Calculated properties

HSE06 on r2SCAN geometries run on low-density a-InGaZnO4 (ρ = 4.75 g/cm³), O atom (bonded to 2 In, 1 Ga and 1 Zn at 1.89 to 2.30 Å), defect-free quenched configuration #8 (remark: such values missed their lab check; a learned potential made the glass) finished: quadrupole coupling C_Q of ¹⁷O = -1.96 MHz
r2SCAN run on SiGe (F-43m) with Al on 3.7% of the Ge sites (8.7×10²⁰ cm⁻³), ordered alloy, periodic array of neutral dopants, at the undoped r2SCAN lattice (remark: not checked against measurements) finished: change from spin-orbit coupling in the Fermi level's depth in the band (undoped host with as many holes in rigid bands) = 0.055 eV
scalar-relativistic r2SCAN run on an isolated pair of neutral O and Ni atoms, lowest electronic state found, relative to the separate atoms (remark: not checked against measurements) finished: interaction energy (0.4 Å apart) = 882.1 eV, interaction energy (0.45 Å apart) = 609.7 eV, interaction energy (0.5 Å apart) = 427.1 eV, interaction energy (0.6 Å apart) = 220.6 eV, interaction energy (0.7 Å apart) = 121.5 eV, interaction energy (0.8 Å apart) = 69.51 eV
r2SCAN-D4//PBE0-D3(BJ) run on gas-phase reaction [GaCl2(OiPr)]2 → 2 GaCl2(OiPr) (remark: not checked against measurements) finished: dissociation enthalpy at 298 K = 234.8 kJ/mol
ωB97X-D3(BJ) run on gaseous SbH2(SiH3)⁺, doublet, cation of: dihydrido(silyl)antimony finished: zero-point energy = 1.049 eV, lowest harmonic wavenumber = 82 cm-1, highest harmonic wavenumber = 2345 cm-1
HSE06 ΔSCF on r2SCAN geometries run on amorphous indium gallium zinc oxide with an atomic ratio of In:Ga:Zn = 1:1:2, O atom (neighbours Ga at 1.87 Å (which has 4 O), Zn at 1.91 Å (5 O), In at 2.13 Å (4 O), Zn at 2.16 Å (3 O); 2.5 Å from the defect) at interstitial H (charge -1; as H on metal; nearest metals Zn at 1.7 Å, Zn at 1.9 Å, In at 2.2 Å, Zn at 2.7 Å and Ga at 3.5 Å) (remark: not checked against measurements; a learned potential made the glass; usually not the lowest form at this charge; without the cell's charged background, about 0.2 eV higher per unit of positive charge) finished: core-level O 1s binding-energy shift (relative to its element's mean in the defect-free film) = 0.22 eV
scalar-relativistic r2SCAN run on lutetium–osmium neutral-atom pair in isolation, lowest electronic state found, positive when Os carries the partial positive charge finished: dipole moment (1 Å apart) = -3.34 D, dipole moment (1.1 Å apart) = -3.55 D, dipole moment (1.2 Å apart) = -3.70 D, dipole moment (1.3 Å apart) = -3.70 D, dipole moment (1.4 Å apart) = -3.52 D, dipole moment (1.5 Å apart) = -3.34 D
r2SCAN+rVV10 run on polar orthorhombic (Pca21) Hf0.5Zr0.5O2 with Si on 6.25% of the cation sites, stress-free, one quasi-random Hf15Zr15Si2O64 cell, single domain, axis 1 the long one and 3 along the polarization as counted from fluorite (remark: not checked against measurements) finished: piezoelectric constant d33,f of a clamped film (along c) = -4.98 pm/V
RPBE on rescaled rev-vdW-DF2 geometries run on Si in place of one Mo atom 1.1 Å below the Si-terminated tetragonal MoSi2(112) surface, Si shifts off the site during geometry optimization (remark: the same calculation in rev-vdW-DF2 missed its lab check on pure metals; a host atom moved far off its site) finished: substitution energy (Si taken from solid Si, Mo returned to solid Mo) = 3.13 eV, segregation energy (from the like site 5.0 Å deep, negative if this site is favored) = -0.89 eV
PBE0-D3(BJ) run on the gas-phase reaction Be(OiPr)2 → Be(OiPr) + OiPr finished: Be-O distance to the leaving ligand in the reactant = 1.415 Å, total Wiberg-Mayer bond order to the leaving ligand = 0.44, relaxed force constant of the bond that breaks = 404 N/m, Bader charge on the leaving ligand in the reactant = -0.86 e, electronic dissociation energy to unrelaxed fragments = 512 kJ/mol
B3LYP-D4/C-PCM run on aqueous species Ge(OH)F2–OGe(OH)3, reactant, before attack at the bond written as a dash finished: Ge-O distance (bond to the leaving group) = 1.744 Å
transition-state theory on RPBE//r2SCAN+rVV10 run on H-covered Si(001)-2×1, reaction Si2H6(g) + H* → SiH3* + SiH4(g) (exchange with a surface group; the molecule's Si atom gives one of its own H atoms to the leaving group, and takes the surface's) at a surface Si atom, 2.36 nm² cell (remark: not checked against measurements) finished: log10 of the rate of crossing the barrier in s⁻¹ (from the gas at 1 Torr, per free site, 400 °C) = -12.5, log10 of the rate of crossing the barrier in s⁻¹ (from the gas at 1 Torr, per free site, 600 °C) = -9.0, log10 of the rate of crossing the barrier in s⁻¹ (from the gas at 1 Torr, per free site, 800 °C) = -6.8, log10 of the rate of crossing the barrier in s⁻¹ (from the gas at 1 Torr, per free site, 1000 °C) = -5.2